formula, symmetry, system, theory, largest effective NLO coefficient among phase-matching directions at 1550 nm [pm/V], d_eff²/n³ for phase-matched SHG at 1550 nm [pm²/V²], orientationally averaged second-order non-linear coefficient d for a 1550 nm pump [pm/V], NLO coefficient d at 1550 nm for parallel fundamental and second-harmonic polarizations in the optimum orientation [pm/V]
BrCl3PbSr, Pmn21, wavelength: 1550, "at 1550 nm, r2SCAN carried to HSE06's gap by Miller's rule", 4.66, 2.76, 3.32, 4.84